According to PBE, YNbO4 (P-4m2) (remark: doubtful) has a mean electron effective mass of 0.64 m_e.

According to PBEsol, NbVO5 (Cm) ((001) in-plane biaxial strain of -2.4%) has a mean electron effective mass of 1.48 m_e.